Calculated properties

| formula | space group | system | method | remark | result |
|---|---|---|---|---|---|
| MgZn5O6 | C2/m | - | DFT (PBEsol) | - | compression modulus 182 GPa |
| MoNbSe4 | C2/m, #12 | two-dimensional crystal, 3-layer | DFT-LDA | - | work function 5.81 eV |
| Cu2V | - | thin (101)-oriented layer, slab thickness ca. 10 Å, Miller indices {331} referred to the underlying cubic lattice | PBEsol+DMFT | - | largest screened d-shell local moment in the paramagnetic phase 1.020 μB; highest instantaneous on-site magnetic moment of the d electrons 2.234 μB; mass enhancement m*/m 1.564 |
| Zn4Cu3La2Mg | P-4m2, #115 | neutral Cu vacancy (V(Cu)) (5-fold site), 30-site supercell, all Δμ = 0 relative to the elemental phases | r2SCAN+SOC | doubtful: it includes the strain energy of another functional's geometry | ΔEf 0.63 eV |
| Sn2Pb4Se5Te | P3m1, #156 | neutral Pb vacancy (V(Pb)) (site 2 of 4), 36-site supercell, all Δμ = 0 relative to the elemental phases | MACE-MPA-0 (machine-learned potential) | - | ΔEf 1.07 eV |
| Al8Pt2RhIr5 | Fmmm, #69 | - | r2SCAN meta-GGA | - | electronic density of states near the Fermi level (within about 0.4 eV) 0.239 states/eV per atom; mixing enthalpy with respect to Pmmm Rh3PtAl4 and Pmmm Ir3PtAl4 0.582 meV atom⁻¹ |
| CaP2N4 | Cc, #9 | Sb substituting for P (Sb(P)) (site 2 of 2), substituted fraction x = 1/8 | rev-vdW-DF2 | doubtful: it includes the strain energy of another functional's geometry | substitutional energy 4.15 eV |
| IrRu2O6 (10-10) surface | P-3m1, #164 | 11.9 Å thick film | HSE06 hybrid DFT | doubtful | calculated lowest direct band-gap energy E_dir 0.554 eV |